Task: estimate the r2SCAN result for a neutral Cu-on-Fe antisite in Ti2FePt2CuAl2 (P-4m2) (32-atom cell).
Answer: mean radial displacement of the defect's first coordination shell (positive outward) 0.021 Å and largest atomic shift in the host crystal 0.032 Å

Task: estimate the WC result for In3AlP2As2 (#42).
Answer: calculated VBM–CBM gap 0.50 eV

Q: What does PBEsol give for YCuOSe (#129)?
A: The conduction-band effective mass is 0.23 m₀.

Task: estimate the rev-vdW-DF2 result for the (110) Ti2NbC surface (#12) (10.3 Å slab).
Answer: mean density of states in a window of roughly ±0.2 eV centred on E_F 0.996 states/eV per atom